Simulation summary

HSE06 + SOC run on Ca2 N3 Nb1 in #15, positive charge carriers (holes) finished: thermopower at room temperature for a doping level of 1e+18 cm⁻³ = 449 μV/K, thermopower at room temperature for a doping level of 1e+19 cm⁻³ = 256 μV/K, thermopower at room temperature for a doping level of 1e+20 cm⁻³ = 96 μV/K, thermopower at room temperature for a doping level of 1e+21 cm⁻³ = 24 μV/K
HSE06 + SOC run on antifluorite Mg2Si, electron transport finished: maximum S²σ/τ at room temperature = 14 ×10¹⁰ W/(m K² s), maximum S²σ/τ at 600 K = 51 ×10¹⁰ W/(m K² s), maximum S²σ/τ at 900 K = 100 ×10¹⁰ W/(m K² s)
DFT-r2SCAN run on Ag1 O8 Sc1 W2 in #15, evaluated at temperature T = 300 K finished: phonon frequency at 50% of cumulative κ_lat (grain size 100 nm) = 62 cm^-1, phonon frequency at 90% of cumulative κ_lat (grain size 100 nm) = 326 cm^-1
HSE06 + SOC run on MgZr4O9 in C2/m, holes (remark: The holes are so heavy that they may hop rather than move in bands, which the calculation assumes) finished: thermopower at 600 K for a doping level of 1e+18 cm⁻³ = 716 μV/K, thermopower at 600 K for a doping level of 1e+19 cm⁻³ = 518 μV/K, thermopower at 600 K for a doping level of 1e+20 cm⁻³ = 322 μV/K, thermopower at 600 K for a doping level of 1e+21 cm⁻³ = 142 μV/K
DFT-r2SCAN run on O6 Th1 Ti2 in #12, evaluated at temperature T = 300 K finished: phonon frequency at 50% of cumulative κ_lat (grain size 100 nm) = 116 cm^-1, phonon frequency at 90% of cumulative κ_lat (grain size 100 nm) = 408 cm^-1
HSE06 + SOC run on Ba2 Mg1 P2 in #72, electron transport finished: thermopower at 600 K for a doping level of 1e+18 cm⁻³ = -479 μV/K, thermopower at 600 K for a doping level of 1e+19 cm⁻³ = -284 μV/K, thermopower at 600 K for a doping level of 1e+20 cm⁻³ = -121 μV/K, thermopower at 600 K for a doping level of 1e+21 cm⁻³ = -72 μV/K
DFT-r2SCAN run on H1 K1 O1 in #14 finished: strongest IR peak position = 3528 cm^-1, highest infrared intensity among the vibrational modes = 260 km/mol, IR intensity summed over all modes = 1028 km/mol, highest infrared-active longitudinal optical mode frequency = 3596 cm^-1
r2SCAN+U and HSE06 run on Cr1 Mg1 Mn3 O8 in #8 (remark: signs depend on the cell's orientation) finished: piezoelectric modulus d11 = 0.3 pC/N, piezoelectric modulus d12 = -0.6 pC/N, piezoelectric modulus d13 = -0.2 pC/N, piezoelectric modulus d15 = -2.7 pC/N, piezoelectric modulus d24 = -2.5 pC/N, piezoelectric modulus d26 = -1.0 pC/N